crystal  system  theory  remark  result
vacuum-separated Hf₀.₅Zr₀.₅O₂ (101) slab containing 6 cation planes and constructed from the tetragonal structure (space group P42/nmc)  indexed on a 3.6 × 3.6 × 5.2 Å cell, Hf and Zr in alternate planes, 1×2 cell, bare, doped with 1 Si for Hf per 90 Å² cell, dopants in the middle layers  one-shot HSE06 on r2SCAN+rVV10 orbitals and geometries  not checked against measurements  solution energy with α-cristobalite consumed and monoclinic HfO₂ released 0.930 eV per Si
free-standing (010) slab of polar orthorhombic (Pca21) ZrO₂ with 6 cation layers  P ∥ c, bare 2×1 surface cell (54 Å²), 1 Si_Zr in the middle of the film  one-shot HSE06 on r2SCAN+rVV10 orbitals and geometries  not checked against measurements  solution energy with α-cristobalite consumed and monoclinic ZrO₂ released 1.042 eV per Si